r²SCAN with HSE06 band edges gives B at the Si position (BSi) in alpha-quartz SiO2 (remark: a further charge may be stable; this method missed its lab check) a highest stable charge of 0.00 e and a lowest stable charge of -1 e.
r²SCAN + transition-state theory with a kT/h prefactor gives a Si3≡Si• dangling bond near the Si2N2O/Si(001) interface (1.0 Å into the Si from interface 2, total charge -1, reaction: Si-H + H in a bond of the channel → bare Si + H2) (remark: one path at one site in one model; the bonds that change differ from those named; the same calculation in HSE06 missed its lab check) a log10 of the zero-point-corrected forward rate per second (at 125 °C) of -11.5 and a log10 of the zero-point-corrected forward rate per second (at 400 °C) of -1.3.
r²SCAN-D4//ωB97X-D3(BJ) gives gaseous TeH(OEt) (name: ethoxohydridotellurium) (remark: not checked against measurements) a vertical ionization energy of 8.40 eV, an adiabatic ionization energy of 8.05 eV, an adiabatic electron affinity of 0.95 eV and an anion vertical detachment energy of 1.75 eV.
DFT (PBEsol) predicts that a (001) superlattice of rutile TiO2 and SiO2 (3 and 1 cation planes in turn, stress-free, space group Amm2, the ideal rutile cell's axes a ≤ b) (remark: not checked against measurements; the cell is polar, so this may be a frozen ferroelectric's response; undoped rutile TiO2 comes out much too soft) has an ionic polarization from formal charges of 21.9 μC/cm².